First-principles data

Task: estimate the PET-OMAD-S (machine-learned potential) result for B13Si2 [No. 166] (remark: without LO-TO splitting).
Answer: top zone-centre optical mode 1009 cm^-1

Q: What does PBEsol give for TaNb3N4 [No. 44] ((001) in-plane biaxial strain of -2.4%)?
A: The N(E) within ~0.2 eV of EF is 0.193 states/eV per atom, the energy relative to the unstrained structure is 28.75 meV per atom and the ⟨σ∥⟩ (tension positive) is -18.58 GPa.

Task: estimate the PBEsol result for MgGeO3 [No. 12] (+3% biaxial strain parallel to (001), zero out-of-plane strain) (remark: doubtful).
Answer: directionally averaged hole effective mass (harmonic mean) 2.829 mₑ

Q: What does GFN1-xTB (tight binding) give for hexagonal-diamond Ge (+1% strain along the [11-20] axis, no transverse cell relaxation)?
A: The energy relative to the unstrained structure is 0.834 meV per atom and the uniaxial normal stress (compression negative) is 1.109 GPa.

Q: What does LDA give for Pt4Se5Te3 [No. 156] (remark: doubtful: it includes the strain energy of another functional's geometry)?
A: The enthalpy of formation is -0.35 eV per atom.

Q: What does TPSS give for VF2 [P42/mnm] (+1% biaxial strain in the (001) plane, other dimensions held)?
A: The calculated electronic band gap is 0.93 eV.

Task: estimate the PBE result for RbSrBr2I [No. 123].
Answer: effective mass of electrons 0.38 mₑ

Q: What does HSE06 give for SiGe [No. 53] ((001) in-plane biaxial strain of -3%)?
A: The calculated electronic band gap is 0.65 eV.
Experimentally, Si0.5Ge0.5 (alloy, amorphous) has an optical gap of 1.43 eV (film, hydrogenated a-Si,Ge:H, about 50 at.% Ge, magnetron sputtered, Tauc plot).